Simulation summary

Pb6O10BN (space group Pmmn)
functional: r²SCAN+rVV10
modulus of the nitrogen nuclear quadrupole coupling e²Qq/h: 0.188 MHz
maximum nitrogen nuclear quadrupole resonance (NQR) frequency: 0.171 MHz

Ga5PdSc3 (space group P-62m)
functional: r2SCAN meta-GGA
modulus of the palladium nuclear quadrupole coupling e²Qq/h: 1.89 MHz
maximum palladium nuclear quadrupole resonance (NQR) frequency: 0.566 MHz

PuCrSr2O6 (space group P-1)
functional: r²SCAN+U
modulus of the chromium nuclear quadrupole coupling e²Qq/h: 1.38 MHz
maximum chromium nuclear quadrupole resonance (NQR) frequency: 0.726 MHz

V2MgTe2O10 (space group P-1)
functional: r2SCAN meta-GGA
modulus of the vanadium nuclear quadrupole coupling e²Qq/h: 6.25 MHz
maximum vanadium nuclear quadrupole resonance (NQR) frequency: 1.29 MHz
principal EFG component V_zz at the Te site: -47.8 ×10²¹ V/m²
η_Q(Te): 0.31

MnAu7In2Sb2 (space group I4/mmm)
functional: r2SCAN meta-GGA
modulus of the indium nuclear quadrupole coupling e²Qq/h: 362 MHz
maximum indium nuclear quadrupole resonance (NQR) frequency: 60.3 MHz
principal EFG component V_zz at the Sb site: -3.50 ×10²¹ V/m²
η_Q(Sb): 0.12
modulus of the antimony nuclear quadrupole coupling e²Qq/h: 45.9 MHz
maximum antimony nuclear quadrupole resonance (NQR) frequency: 13.7 MHz

GaNi4Sc (space group Cmmm)
functional: r2SCAN meta-GGA
modulus of the gallium nuclear quadrupole coupling e²Qq/h: 34.3 MHz
maximum gallium nuclear quadrupole resonance (NQR) frequency: 19.6 MHz

RbCmS4 (space group P4/nbm)
functional: r²SCAN+rVV10
modulus of the sulfur nuclear quadrupole coupling e²Qq/h: 43.0 MHz
maximum sulfur nuclear quadrupole resonance (NQR) frequency: 21.5 MHz

CuSbO3F (space group P-1)
functional: r²SCAN+U
modulus of the antimony nuclear quadrupole coupling e²Qq/h: 251 MHz
maximum antimony nuclear quadrupole resonance (NQR) frequency: 74.4 MHz
principal EFG component V_zz at the F site: 12.6 ×10²¹ V/m²
η_Q(F): 0.53

InCa3Cs4Cl12 (space group Im-3m)
functional: r²SCAN+rVV10
modulus of the calcium nuclear quadrupole coupling e²Qq/h: 0.080 MHz
maximum calcium nuclear quadrupole resonance (NQR) frequency: 0.017 MHz
principal EFG component V_zz at the In site: -0.007 ×10²¹ V/m²
η_Q(In): 0.01
modulus of the indium nuclear quadrupole coupling e²Qq/h: 0.127 MHz
maximum indium nuclear quadrupole resonance (NQR) frequency: 0.021 MHz

Rb2TiI4F2 (space group C2/m)
functional: r²SCAN+rVV10
modulus of the titanium nuclear quadrupole coupling e²Qq/h: 77.6 MHz
maximum titanium nuclear quadrupole resonance (NQR) frequency: 16.6 MHz
principal EFG component V_zz at the I site: 30.8 ×10²¹ V/m²
η_Q(I): 0.20
modulus of the iodine nuclear quadrupole coupling e²Qq/h: 513 MHz
maximum iodine nuclear quadrupole resonance (NQR) frequency: 153 MHz

brizziite (NaSbO3)
functional: r2SCAN meta-GGA
modulus of the antimony nuclear quadrupole coupling e²Qq/h: 44.3 MHz
maximum antimony nuclear quadrupole resonance (NQR) frequency: 13.3 MHz
principal EFG component V_zz at the O site: 8.66 ×10²¹ V/m²
η_Q(O): 0.98
modulus of the oxygen nuclear quadrupole coupling e²Qq/h: 5.36 MHz
maximum oxygen nuclear quadrupole resonance (NQR) frequency: 1.42 MHz

Ag3PdSr (space group P2_1/m)
functional: r2SCAN meta-GGA
modulus of the palladium nuclear quadrupole coupling e²Qq/h: 136 MHz
maximum palladium nuclear quadrupole resonance (NQR) frequency: 38.1 MHz